Computed values

With r²SCAN+rVV10, we obtain for FeOTe (Pmma) a modulus of elasticity in shear of 51.3 GPa, an elastic modulus of 132 GPa, a Poisson's ratio ν of 0.28, a density ρ of 6.60 g cm⁻³, a bulk modulus (K) of 84.8 GPa and an A^U of 2.8.
With r²SCAN, we obtain for orthorhombic Fe1 Ir2 (Cmcm, #63) a Fe 3d partial density of states at the Fermi level per eV per Fe atom of 0.60 and an Ir 5d partial density of states at the Fermi level per eV per Ir atom of 0.86.
Calculations on Ta2NiS5 (Cmcm) with r²SCAN+rVV10 yield a volume-normalized absorption cross section of a small nanosphere in water (400–700 nm) of 11 μm²/μm³ and a volume-normalized absorption cross section of a small nanosphere in water (700–1350 nm) of 2.9 μm²/μm³.
With r²SCAN, we obtain for hexagonal As3 Ge3 Sc10 (P-62m, #189) an average QTAIM charge of Sc of 1.34 e, an average QTAIM charge of Ge of -2.26 e and an average QTAIM charge of As of -2.08 e.
Calculations on Sc3CuIn2 (P4/mmm) with r²SCAN yield a bulk modulus of 79 GPa.
Calculations on monoclinic Ba2 Pa1 Rb3 Te6 (C2/m, #12) with r²SCAN+rVV10 yield a NN Pa–Te separation of 3.04 Å, a NN Ba–Te separation of 3.46 Å and a NN Rb–Te separation of 3.58 Å.
With r²SCAN+rVV10, we obtain for cubic Cr2 Sn1 Te4 (Fd-3m, #227) a Fermi-level density of states of 0.60 per eV per atom.
With r²SCAN, we obtain for tetragonal Ce1 Sn1 Tl2 (P4/mmm, #123) a principal EFG component Vzz at the Tl site of 24.2 ×10²¹ V/m², an EFG asymmetry parameter η at the Tl site of 0.11, a principal EFG component Vzz at the Sn site of 22.1 ×10²¹ V/m² and an EFG asymmetry parameter η at the Sn site of 0.09.
With r²SCAN+rVV10, we obtain for monoclinic Au1 I4 Li1 (P21/c, #14) a hole mass 16° off the ab-plane normal of 1.2 m0, a m*h,b of 1.7 m0 and a hole effective mass mh* at 16° from [100] of 5.3 m0.
With r²SCAN, we obtain for tetragonal Au1 Mg5 Pd4 (P4/mmm, #123) a product of resistivity and electron mean free path along the least favourable axis of 12.4 ×10⁻¹⁶ Ω m².
With r²SCAN+rVV10, we obtain for orthorhombic ordered Hg0.5Zn0.5Te (Pmn21, #31) a NN Zn–Te separation of 2.62 Å and a NN Hg–Te separation of 2.81 Å.
Calculations on cubic Fe1 Nb1 Ru2 (Fm-3m, #225) with r²SCAN yield a ⟨V_Bader⟩(Nb) of 12.4 Å^3, a ⟨V_Bader⟩(Fe) of 11.0 Å^3 and a ⟨V_Bader⟩(Ru) of 17.4 Å^3.
Calculations on Nb3V(PO4)6 (P1) with r²SCAN+U yield an electron effective mass mn* (density of states) of 6.7 m0, an effective density of states in the conduction band at 300 K of 4.4e+20 cm^-3, an energy distance to the next-lowest conduction band with the same spin orientation of 0.00 eV, an energy of the opposite-spin conduction band minimum above the CBM of 0.03 eV, a hole density-of-states effective mass of 15 m0 and a Nv at 300 K of 1.5e+21 cm^-3.
With r²SCAN+U, we obtain for monoclinic As4 Co3 Mg3 O16 (P21/c, #14) an effective electron mass in the b direction of 2.0 m0, a me* at 2° from the (100) plane normal of 2.2 m0 and an effective mass of electrons at an angle of 2° to the crystallographic c axis of 3.1 m0.
With r²SCAN, we obtain for LaPdAu (P-62m) a wavelength at the reflectance minimum of 480 nm and a R at the reflectance dip of 38 %.
Calculations on orthorhombic Nb1 S1 V2 (Cmcm, #63) with r²SCAN yield a product of resistivity and electron mean free path along the least favourable axis of 11.8 ×10⁻¹⁶ Ω m².
Calculations on K3EuV2O8 (P21/m) with r²SCAN yield an elastic constant C46 of 0.0 GPa.
With r²SCAN, we obtain for tetragonal Cu2 Ni1 Sc1 (I-4m2, #119) a Ni quadrupolar coupling constant CQ (absolute value) of 1.24 MHz and a highest zero-field quadrupole resonance frequency of the Ni nuclei of 0.620 MHz.
Calculations on trigonal tin ditelluride (P-3m1, #164) with r²SCAN+rVV10 yield a ⟨V_Bader⟩(Sn) of 20.9 Å^3 and a ⟨V_Bader⟩(Te) of 37.9 Å^3.
Calculations on La5AuGa2 (I4/mcm) with r²SCAN yield a total ms (with SOC) of 0.79 μB per formula unit.
With r²SCAN, we obtain for hexagonal Ga1 Mn3 Ti2 (P63/mmc, #194) a product of resistivity and electron mean free path along the least favourable axis of 29.8 ×10⁻¹⁶ Ω m².
With r²SCAN, we obtain for tetragonal As1 Ca1 Co1 (P4/nmm, #129) a bulk modulus of 66 GPa.
Calculations on orthorhombic Hf3 N1 Pt2 Ti1 (Immm, #71) with r²SCAN yield a 2p orbital population per N atom (occupied states) of 4.1 and a band center ε_2p − EF of occupied N states of -5.02 eV.
Calculations on cubic Eu3 In1 O1 (Pm-3m, #221) with r²SCAN+rVV10 yield a Eu 5d partial density of states at the Fermi level per eV per Eu atom of 0.71, a Eu 4f partial density of states at the Fermi level per eV per Eu atom of 1.60, an In 5s partial density of states at the Fermi level per eV per In atom of 0.017, an In 5p partial density of states at the Fermi level per eV per In atom of 1.78 and an O 2p partial density of states at the Fermi level per eV per O atom of 0.042.